Compound, Space group, Functional, Remark, ΔHf [eV atom⁻¹]
ordered CdS0.5Se0.5, P3m1, DFT (LDA), -, -0.6
AgCu2In, F-43m, PET-OMat-S (machine-learned potential), -, 0.1
YGaN2, I41/amd, DFT-PBE, -, -0.8
NbWAl10, R-3, TPSS, doubtful: it includes the strain energy of another functional's geometry, -0.2
Ti3MoN2, Pc, DFT-PBEsol, -, -1.2
LuNi2In4, Pnma, DFT-PBE, -, -0.3
AlB3P4, Imm2, DFT-PBE, doubtful: it includes the strain energy of another functional's geometry, 0.2
Cu2ClI, P4mm, DFT (LDA), doubtful: it includes the strain energy of another functional's geometry, -0.4
TaV6N7, R-3, DFT-PBEsol, -, -1.2
NbZr2CN2, I4mm, MACE-MPA-0 (machine-learned potential), -, -1.3
Sc3Al, P63/mmc, DFT-PBEsol, -, -0.3
PbC3O8, Cmmm, DFT-PBE, -, 0.1